Calculated properties

CsNa4H5 in C2/m was studied in GGA-PBEsol, where its ΔHf equals -0.16 eV atom⁻¹.
Sc6In3PN2 in C2/m was studied in HSE, where its ΔHf equals -1.19 eV atom⁻¹.
Within WC, LiRbHgTe in F-43m is found to have a ΔHf of -0.56 eV atom⁻¹.
Within GGA-PBEsol, CdY2Ag in Fm-3m is found to have a ΔHf of -0.35 eV atom⁻¹.
ZrPdP in P-62m was studied in optB86b-vdW (remark: doubtful: it includes the strain energy of another functional's geometry), where its ΔHf equals -1.11 eV atom⁻¹.
Within r²SCAN, CaTiIr in P4/nmm is found to have a ΔHf of -0.64 eV atom⁻¹.
CdMg2SeTe2 in I-4m2 was studied in HSE, where its ΔHf equals -1.00 eV atom⁻¹.
HfWTi2C4 in Pmmm was studied in r²SCAN, where its ΔHf equals -0.82 eV atom⁻¹.
Hf3TaC4 in P4/mmm was studied in GGA-PBEsol, where its ΔHf equals -0.94 eV atom⁻¹.
LiAlSnPbO6 in R3 was studied in GGA-PBEsol, where its ΔHf equals -1.88 eV atom⁻¹.
Within WC, Cu2TiP2 in P-3m1 is found to have a ΔHf of -0.52 eV atom⁻¹.
Ti8CN in Fm-3m was studied in HSE, where its ΔHf equals -0.56 eV atom⁻¹.